Computed values

[r2SCAN with a full core hole] glassy InGaZnO4, O atom (neighbours Zn at 1.89 Å (which has 4 O), Zn at 2.03 Å (4 O), Zn at 2.04 Å (3 O), In at 2.45 Å (6 O); 2.59 Å from the defect) at an O vacancy (charge 0; the missing O was bonded to 1 In and 3 Zn; nearest metals Zn at 1.6 Å, Zn at 1.8 Å, In at 1.9 Å, Zn at 2.5 Å and Ga at 3.3 Å) (remark: such values missed their lab check; a learned potential made the glass): shift of the onset of the O K-edge absorption (relative to the same atom without the defect) = -0.22 eV, shift of the centroid of the O K-edge absorption (relative to the same atom without the defect) = -0.09 eV
[ωB97X-D3(BJ)] gaseous GeH3(OtBu)⁺, doublet, cation of: (tert-butoxy)germane: Hirshfeld charge on the Ge atom = 0.50 e, Hirshfeld charge on each lone H on the central Ge = -0.01 e, Hirshfeld charge on the tert-butoxo ligand = 0.53 e, Hirshfeld spin population on the Ge atom = 0.02, Hirshfeld spin population on each lone H on the central Ge = 0.01, Hirshfeld spin population on the tert-butoxo ligand = 0.96